HgZn2SeTe2 in Imm2, +0.5% uniaxial strain along [010] / BEEF-vdW / strain energy: 0.122 meV/atom / uniaxial tensile stress (negative in compression): 0.236 GPa